Crystal & Symmetry & Case & Method & Work function [eV] \\
\hline
alpha-Ta2C & P-3m1 & (0001) surface & r2SCAN+rVV10 & 5.04 \\
AuCu3-type ScIn$_3$ & - & (211) slab & r²SCAN & 3.96 \\